Computed values

Q: What does r2SCAN+rVV10 give for Be₂Cl₆Zn (space group Ibam)?
A: The minimum optical vibrational frequency is 44 cm⁻¹, the highest Γ-point phonon frequency including LO–TO splitting is 671 cm⁻¹, the total bandwidth of hyperbolic dispersion is 159 cm⁻¹ and the lowest IR-active phonon frequency is 175 cm⁻¹.

Task: estimate the r2SCAN+rVV10 result for Br₃Cu₂Rb (space group Cmcm).
Answer: minimum optical vibrational frequency 10 cm⁻¹, highest Γ-point phonon frequency including LO–TO splitting 223 cm⁻¹ and vibrational frequency of copper moving in phase with its own copies 112 cm⁻¹

Task: estimate the r2SCAN+rVV10 result for TaNbO2Cl4 (space group P-1).
Answer: minimum optical vibrational frequency 45 cm⁻¹ and highest Γ-point phonon frequency including LO–TO splitting 946 cm⁻¹

Task: estimate the r²SCAN result for Hg2SnF6 (space group I4/mmm).
Answer: minimum optical vibrational frequency -36 cm⁻¹

Task: estimate the r2SCAN+rVV10 result for Cl₆LaPr (space group P6̄).
Answer: minimum optical vibrational frequency 86 cm⁻¹, lowest IR-active phonon frequency 159 cm⁻¹ and width of the negative-permittivity region between 30 and 330 cm⁻¹ 80 cm⁻¹

Q: What does r²SCAN give for Cu₃Lu₅NiY (space group P4mm)?
A: The minimum optical vibrational frequency is 35 cm⁻¹, the highest Γ-point phonon frequency without LO–TO splitting is 140 cm⁻¹ and the vibrational frequency of yttrium moving in phase with its own copies is 85 cm⁻¹.

Q: What does r2SCAN+rVV10 give for rock-salt NaCl (space group Fm-3m)?
A: The minimum optical vibrational frequency is 184 cm⁻¹, the highest Γ-point phonon frequency including LO–TO splitting is 269 cm⁻¹ and the vibrational frequency of sodium moving in phase with its own copies is 168 cm⁻¹.

Q: What does r2SCAN+rVV10 give for tellurium(IV) oxide (TeO₂) (space group P2₁/c)?
A: The minimum optical vibrational frequency is 62 cm⁻¹, the highest Γ-point phonon frequency including LO–TO splitting is 778 cm⁻¹ and the total bandwidth of hyperbolic dispersion is 469 cm⁻¹.

Task: estimate the r2SCAN+rVV10 result for AgScTe₂ (space group R3̄m).
Answer: minimum optical vibrational frequency 53 cm⁻¹ and highest Γ-point phonon frequency including LO–TO splitting 244 cm⁻¹

Q: What does r2SCAN+rVV10 give for KCuSe (space group P63/mmc)?
A: The minimum optical vibrational frequency is 54 cm⁻¹, the highest Γ-point phonon frequency including LO–TO splitting is 218 cm⁻¹ and the total bandwidth of hyperbolic dispersion is 63 cm⁻¹.

Q: What does r2SCAN+rVV10 give for AgBr₄Ga (space group I4₁/a)?
A: The minimum optical vibrational frequency is 24 cm⁻¹, the highest Γ-point phonon frequency including LO–TO splitting is 290 cm⁻¹ and the vibrational frequency of silver moving in phase with its own copies is 84 cm⁻¹.

Task: estimate the r2SCAN+rVV10 result for CaBe2Cl6 (space group C2/c).
Answer: minimum optical vibrational frequency 52 cm⁻¹, highest Γ-point phonon frequency including LO–TO splitting 651 cm⁻¹, total bandwidth of hyperbolic dispersion 271 cm⁻¹ and lowest IR-active phonon frequency 57 cm⁻¹

Task: estimate the r2SCAN+rVV10 result for B₂O₅Ti (space group Amm2).
Answer: minimum optical vibrational frequency -128 cm⁻¹ and highest Γ-point phonon frequency including LO–TO splitting 1556 cm⁻¹

Q: What does r2SCAN+rVV10 give for tantalum dioxide fluoride (TaO₂F) (space group Pmma)?
A: The minimum optical vibrational frequency is -46 cm⁻¹ and the highest Γ-point phonon frequency including LO–TO splitting is 1052 cm⁻¹.

Task: estimate the r2SCAN+rVV10 result for potassium tetraselenotungstate (K₂WSe₄) (space group Pnma).
Answer: minimum optical vibrational frequency 18 cm⁻¹, highest Γ-point phonon frequency including LO–TO splitting 331 cm⁻¹ and vibrational frequency of potassium moving in phase with its own copies 97 cm⁻¹

Task: estimate the r²SCAN result for B₃C₂Ni₂Sc₂ (space group I4/mmm).
Answer: minimum optical vibrational frequency 145 cm⁻¹, highest Γ-point phonon frequency without LO–TO splitting 1589 cm⁻¹ and RMS phonon frequency 546 cm⁻¹

Task: estimate the r2SCAN+D4 result for C₂Cl₂N₂S₂Zr (space group P1̄).
Answer: minimum optical vibrational frequency 48 cm⁻¹, highest Γ-point phonon frequency including LO–TO splitting 2166 cm⁻¹, total bandwidth of hyperbolic dispersion 304 cm⁻¹ and lowest IR-active phonon frequency 74 cm⁻¹

Task: estimate the r2SCAN+rVV10 result for Cl₂₁K₁₁Na₁₀ (space group Imm2).
Answer: minimum optical vibrational frequency 41 cm⁻¹, highest Γ-point phonon frequency including LO–TO splitting 247 cm⁻¹ and vibrational frequency of sodium moving in phase with its own copies 126 cm⁻¹

Q: What does r2SCAN+D4 give for ZrO(SO4) (space group Cmc21)?
A: The minimum optical vibrational frequency is 73 cm⁻¹, the highest Γ-point phonon frequency including LO–TO splitting is 1276 cm⁻¹, the total bandwidth of hyperbolic dispersion is 664 cm⁻¹ and the lowest IR-active phonon frequency is 90 cm⁻¹.

Q: What does r2SCAN+rVV10 give for hafnium(IV) sulfide (HfS₂) (space group Fd3̄m)?
A: The minimum optical vibrational frequency is 52 cm⁻¹ and the highest Γ-point phonon frequency including LO–TO splitting is 339 cm⁻¹.

Q: What does r²SCAN give for TlBiS2 (space group R-3m)?
A: The minimum optical vibrational frequency is 39 cm⁻¹, the lowest IR-active phonon frequency is 39 cm⁻¹ and the width of the negative-permittivity region between 30 and 330 cm⁻¹ is 73 cm⁻¹.

Task: estimate the r2SCAN+rVV10 result for AgCa₂LuSe₄ (space group Cmmm).
Answer: minimum optical vibrational frequency 26 cm⁻¹, highest Γ-point phonon frequency including LO–TO splitting 260 cm⁻¹ and vibrational frequency of silver moving in phase with its own copies 39 cm⁻¹

Q: What does r2SCAN+rVV10 give for Be₂Cl₆Mg (space group C2/m)?
A: The minimum optical vibrational frequency is 59 cm⁻¹, the highest Γ-point phonon frequency including LO–TO splitting is 629 cm⁻¹, the total bandwidth of hyperbolic dispersion is 231 cm⁻¹ and the lowest IR-active phonon frequency is 285 cm⁻¹.

Task: estimate the r2SCAN+rVV10 result for B₂C₄Mg₃N₄ (space group C2/m).
Answer: minimum optical vibrational frequency 83 cm⁻¹, highest Γ-point phonon frequency including LO–TO splitting 2021 cm⁻¹, total bandwidth of hyperbolic dispersion 426 cm⁻¹ and lowest IR-active phonon frequency 83 cm⁻¹

Q: What does r2SCAN+rVV10 give for ClO₄Ta (space group P2)?
A: The minimum optical vibrational frequency is -131 cm⁻¹ and the highest Γ-point phonon frequency including LO–TO splitting is 905 cm⁻¹.

Task: estimate the r²SCAN result for Al₂LuZn₂ (space group I4/mmm).
Answer: minimum optical vibrational frequency 89 cm⁻¹, highest Γ-point phonon frequency without LO–TO splitting 324 cm⁻¹ and partial-Hessian vibrational wavenumber of Lu (other atoms frozen) 78 cm⁻¹

Task: estimate the r2SCAN+rVV10 result for KSbSe2 (space group C2/c).
Answer: minimum optical vibrational frequency 41 cm⁻¹ and highest Γ-point phonon frequency including LO–TO splitting 229 cm⁻¹

Q: What does r²SCAN give for Cs2LiTlF6 (space group Fm-3m)?
A: The minimum optical vibrational frequency is 81 cm⁻¹, the lowest IR-active phonon frequency is 87 cm⁻¹ and the width of the negative-permittivity region between 30 and 330 cm⁻¹ is 154 cm⁻¹.

Task: estimate the r2SCAN+rVV10 result for CClHgNS (space group Pnma).
Answer: minimum optical vibrational frequency 23 cm⁻¹, highest Γ-point phonon frequency including LO–TO splitting 2149 cm⁻¹, total bandwidth of hyperbolic dispersion 136 cm⁻¹ and lowest IR-active phonon frequency 30 cm⁻¹

Task: estimate the r2SCAN+rVV10 result for LuS₂Tl (space group R3̄m).
Answer: minimum optical vibrational frequency 44 cm⁻¹ and phonon ω_max 295 cm⁻¹

Task: estimate the r2SCAN+rVV10 result for thallium indium selenide (TlInSe₂) (space group P2/m).
Answer: minimum optical vibrational frequency 20 cm⁻¹ and highest Γ-point phonon frequency including LO–TO splitting 195 cm⁻¹

Task: estimate the r2SCAN+rVV10 result for P₄PdPt (space group P2₁/c).
Answer: minimum optical vibrational frequency 61 cm⁻¹ and highest Γ-point phonon frequency including LO–TO splitting 516 cm⁻¹